Simulation summary

MgO (Fm-3m), Ga_{Mg}–H_{i} center, charge -2, atom: Mg with 1 H at 1.78 Å and 6 O at 2.13 to 2.24 Å, 1.8 Å from the defect by r²SCAN ΔSCF (remark: such values missed their lab check, which had only other elements; the frozen core may make Mg's shifts 10 to 20% too large) => core-level Mg 2p binding-energy shift (relative to the perfect crystal) -0.67 eV, initial-state part of the Mg 2p shift (relative to the perfect crystal) -0.53 eV, final-state (screening) part of the Mg 2p shift (relative to the perfect crystal) -0.14 eV
monoclinic HfO2, Mg_{Hf}–Ti_{Hf} center, charge -2, atom: Mg with 7 O at 2.07 to 2.49 Å, part of the defect by HSE06 ΔSCF on r²SCAN geometries (remark: such values missed their lab check, which had only other elements; the frozen core may make Mg's shifts 10 to 20% too large) => core-level Mg 2p binding-energy shift (relative to Mg on Hf's site at charge -2) 0.18 eV
cubic Sc2O3 (Ia-3), Mg on Sc's site next to a vacancy of O, charge -1, on the Sc site with 6 O at 2.12 Å, atom: Mg with 5 O at 2.08 to 2.13 Å, part of the defect by PBEsol ΔSCF on r²SCAN geometries (remark: such values missed their lab check, which had only other elements; the frozen core may make Mg's shifts 10 to 20% too large) => core-level Mg 2p binding-energy shift (relative to Mg on Sc's site at charge -1) -0.32 eV
zinc-blende GaAs (F-43m), B on Ga's site next to Mg on Ga's site, charge -1, atom: Mg with 4 As at 2.54 to 2.56 Å, part of the defect by HSE06 ΔSCF on r²SCAN geometries (remark: such values missed their lab check, which had only other elements; one k-point can split like atoms by about 0.3 eV; the frozen core may make Mg's shifts 10 to 20% too large) => core-level Mg 2p binding-energy shift (relative to Mg on Ga's site at charge -1) 0.07 eV
wurtzite AlN (P6_3mc), Hf_{Al}–Mg_{Al} center, charge 0, atom: Mg with 4 N at 1.99 to 2.07 Å, part of the defect by HSE06 ΔSCF on r²SCAN geometries (remark: such values missed their lab check, which had only other elements; the frozen core may make Mg's shifts 10 to 20% too large) => core-level Mg 2p binding-energy shift (relative to Mg on Al's site at charge -1) 0.59 eV
α-GaN, Mg_{Ga}–S_{N} center, charge 0, atom: Mg with 3 N at 1.99 Å and 1 S at 2.36 Å, part of the defect by HSE06 ΔSCF on r²SCAN geometries (remark: such values missed their lab check, which had only other elements; the frozen core may make Mg's shifts 10 to 20% too large) => core-level Mg 2p binding-energy shift (relative to Mg on Ga's site at charge -1) 0.67 eV
cubic BN, Mg_{B}–V_{N} center, charge 0, atom: Mg with 3 N at 1.91 Å and 3 B at 2.36 Å, part of the defect by HSE06 ΔSCF on r²SCAN geometries (remark: such values missed their lab check, which had only other elements; the frozen core may make Mg's shifts 10 to 20% too large) => core-level Mg 2p binding-energy shift (relative to Mg on B's site at charge -1) 1.52 eV